{"formula": "triclinic GaHgO₂", "sg": "P-1", "xc": "DFT-r2SCAN", "enthalpy of formation [eV per atom]": -1.4}
{"formula": "orthorhombic Ni₂PtSi₆", "sg": "Immm", "xc": "DFT-r2SCAN", "enthalpy of formation [eV per atom]": -0.4}
{"formula": "hexagonal Ga₃Y", "sg": "P6₃/mmc", "xc": "DFT-r2SCAN", "enthalpy of formation [eV per atom]": -0.6}
{"formula": "orthorhombic BaSc₂Se₄", "sg": "Cmcm", "xc": "DFT-r2SCAN", "enthalpy of formation [eV per atom]": -2.1}
{"formula": "cubic palladium monosilicide", "sg": "P2₁3", "xc": "DFT-r2SCAN", "enthalpy of formation [eV per atom]": -0.3, "measured": "PdSi (Pnma): formation enthalpy = -57.7 kJ/mol (298 K)"}
{"formula": "LuAuAl2", "sg": "P4/mmm", "xc": "DFT-PBEsol", "enthalpy of formation [eV per atom]": -0.5}
{"formula": "ReC12As3N12F32", "sg": "P1", "xc": "DFT-r2SCAN", "enthalpy of formation [eV per atom]": -1.3}
{"formula": "monoclinic Al₃MoSiV", "sg": "Pc", "xc": "DFT-PBEsol", "enthalpy of formation [eV per atom]": -0.3}
{"formula": "triclinic H₂S₄Sr", "sg": "P-1", "xc": "rev-vdW-DF2", "enthalpy of formation [eV per atom]": -0.6}
{"formula": "orthorhombic H₄Rb₂Zn", "sg": "Pnma", "xc": "DFT-r2SCAN", "enthalpy of formation [eV per atom]": -0.3}
{"formula": "orthorhombic Al₂BaGeZr₁₂", "sg": "Cmcm", "xc": "DFT-r2SCAN", "enthalpy of formation [eV per atom]": -0.2}
{"formula": "tetragonal As₄Be₂GeSi", "sg": "I-4", "xc": "DFT-r2SCAN", "enthalpy of formation [eV per atom]": -0.3}
{"formula": "orthorhombic Cu₂Rb₂S₂SeZn", "sg": "Pnma", "xc": "r2SCAN+rVV10", "enthalpy of formation [eV per atom]": -0.8}
{"formula": "orthorhombic BiO₃Rb", "sg": "Pnma", "xc": "DFT-r2SCAN", "enthalpy of formation [eV per atom]": -1.2}
{"formula": "rhombohedral C₂HfZr", "sg": "R-3m", "xc": "DFT-r2SCAN", "enthalpy of formation [eV per atom]": -1.0}
{"formula": "monoclinic Ca₂Hf₉P₁₂", "sg": "C2/m", "xc": "DFT-r2SCAN", "enthalpy of formation [eV per atom]": -1.3}
{"formula": "B-type holmium(III) oxide", "xc": "DFT-r2SCAN", "enthalpy of formation [eV per atom]": -3.9, "measured": "Ho2O3 (Ia-3): formation enthalpy = -449.5 kcal/mol (298 K, combustion calorimetry)"}
{"formula": "SrCaY2Sc4Si4S4", "sg": "P21/m", "xc": "DFT-r2SCAN", "enthalpy of formation [eV per atom]": -1.6}
{"formula": "monoclinic Nb₂PdSe₆", "sg": "Cc", "xc": "r2SCAN+rVV10", "enthalpy of formation [eV per atom]": -0.8}
{"formula": "tetragonal Ag₂CaO₄", "sg": "I4₁/a", "xc": "DFT-r2SCAN", "enthalpy of formation [eV per atom]": -1.1}
{"formula": "monoclinic Ga₂KNaO₄", "sg": "Pc", "xc": "DFT-HSE06", "enthalpy of formation [eV per atom]": -1.9}
{"formula": "rhombohedral O₅₆P₇Pb₂₁RhV₆", "sg": "R3", "xc": "r2SCAN+rVV10", "enthalpy of formation [eV per atom]": -2.0}
{"formula": "YTc4Ge2", "sg": "P42/mnm", "xc": "DFT-r2SCAN", "enthalpy of formation [eV per atom]": -0.4}
{"formula": "Al23Ge6MoO48", "sg": "Pm", "xc": "DFT-r2SCAN", "enthalpy of formation [eV per atom]": -2.9}